formula, space group, theory, calculated min. direct gap [eV], orientationally averaged effective hole mass (harmonic average) [mₑ]
monoclinic AlIn5P6, Pm, hybrid DFT (HSE06), 1.747, 0.221